First-principles data

C38H18O12S2 (P-1, #2)
functional: r2SCAN+rVV10
average Bader volume of C: 9.5 Å3
average Bader volume of H: 5.8 Å3
average Bader volume of O: 15.8 Å3
average Bader volume of S: 5.6 Å3

CaPdAl2 (Pnma, #62)
functional: r2SCAN
average Bader volume of Ca: 14.1 Å3
average Bader volume of Pd: 33.2 Å3
average Bader volume of Al: 15.9 Å3

RhGaSn3 (C2/m)
functional: r2SCAN
average Bader volume of Rh: 20.4 Å3
average Bader volume of Ga: 17.6 Å3
average Bader volume of Sn: 24.3 Å3

SrCa2CdBr8 (P2/m)
functional: r2SCAN+rVV10
average Bader volume of Sr: 19.4 Å3
average Bader volume of Ca: 13.9 Å3
average Bader volume of Cd: 17.2 Å3
average Bader volume of Br: 40.1 Å3

ScNi2Al (P63/mmc, #194)
functional: r2SCAN
average Bader volume of Sc: 10.5 Å3
average Bader volume of Ni: 17.8 Å3
average Bader volume of Al: 10.7 Å3

BaZnAlSi2 (I-4m2, #119)
functional: r2SCAN
average Bader volume of Ba: 24.8 Å3
average Bader volume of Zn: 16.6 Å3
average Bader volume of Al: 11.0 Å3
average Bader volume of Si: 26.1 Å3

TlMnTiCl6 (Cc, #9)
functional: r2SCAN+U+rVV10
average Bader volume of Tl: 32.5 Å3
average Bader volume of Mn: 11.2 Å3
average Bader volume of Ti: 9.6 Å3
average Bader volume of Cl: 31.3 Å3

Fe3Rh4Zn (R-3m)
functional: r2SCAN
average Bader volume of Fe: 10.2 Å3
average Bader volume of Rh: 16.4 Å3
average Bader volume of Zn: 10.7 Å3

Hf2TaZn (P4/mmm, #123)
functional: r2SCAN
average Bader volume of Hf: 16.6 Å3
average Bader volume of Ta: 23.6 Å3
average Bader volume of Zn: 19.8 Å3

Zr6FeZn2 (P-62m)
functional: r2SCAN
average Bader volume of Zr: 18.7 Å3
average Bader volume of Fe: 20.5 Å3
average Bader volume of Zn: 22.7 Å3

Mg2FeIrO6 (R3, #146)
functional: r2SCAN+U
average Bader volume of Mg: 4.6 Å3
average Bader volume of Fe: 7.8 Å3
average Bader volume of Ir: 11.4 Å3
average Bader volume of O: 12.5 Å3

La4RhGe3 (Pmm2)
functional: r2SCAN
average Bader volume of La: 24.8 Å3
average Bader volume of Rh: 25.8 Å3
average Bader volume of Ge: 28.1 Å3

Ti6CoNi2 (Amm2, #38)
functional: r2SCAN
average Bader volume of Ti: 11.7 Å3
average Bader volume of Co: 22.6 Å3
average Bader volume of Ni: 21.2 Å3

PdCu2Al4 (I4/mmm, #139)
functional: r2SCAN
average Bader volume of Pd: 26.9 Å3
average Bader volume of Cu: 20.1 Å3
average Bader volume of Al: 9.0 Å3

CaGe2P2 (P42mc, #105)
functional: r2SCAN
average Bader volume of Ca: 15.5 Å3
average Bader volume of Ge: 18.9 Å3
average Bader volume of P: 29.2 Å3

ZrMn2CP (Cmcm, #63)
functional: r2SCAN
average Bader volume of Zr: 12.7 Å3
average Bader volume of Mn: 10.4 Å3
average Bader volume of C: 12.6 Å3
average Bader volume of P: 17.0 Å3

HfTaN (P4/nmm)
functional: r2SCAN
average Bader volume of Hf: 12.2 Å3
average Bader volume of Ta: 17.8 Å3
average Bader volume of N: 12.2 Å3

Rb3Ag2MgBr9 (P-3m1, #164)
functional: r2SCAN+rVV10
average Bader volume of Rb: 29.5 Å3
average Bader volume of Ag: 16.7 Å3
average Bader volume of Mg: 5.8 Å3
average Bader volume of Br: 36.2 Å3

YMg5 (P6/mmm, #191)
functional: r2SCAN
average Bader volume of Y: 24.6 Å3
average Bader volume of Mg: 15.4 Å3

NaPtF5 (C2/c, #15)
functional: r2SCAN
average Bader volume of Na: 8.3 Å3
average Bader volume of Pt: 12.6 Å3
average Bader volume of F: 15.9 Å3

PdPtGe2 (Pmc21, #26)
functional: r2SCAN
average Bader volume of Pd: 16.8 Å3
average Bader volume of Pt: 19.4 Å3
average Bader volume of Ge: 14.5 Å3

Mg5Pd2Pt (Pbam)
functional: r2SCAN
average Bader volume of Mg: 6.1 Å3
average Bader volume of Pd: 33.7 Å3
average Bader volume of Pt: 37.1 Å3

C8H5Br3FNO (P-1)
functional: r2SCAN+rVV10
average Bader volume of C: 9.3 Å3
average Bader volume of H: 5.7 Å3
average Bader volume of O: 17.3 Å3
average Bader volume of N: 13.1 Å3
average Bader volume of Br: 33.8 Å3
average Bader volume of F: 15.3 Å3

Rh2InGa (P4/mmm, #123)
functional: r2SCAN
average Bader volume of Rh: 17.2 Å3
average Bader volume of In: 13.7 Å3
average Bader volume of Ga: 12.2 Å3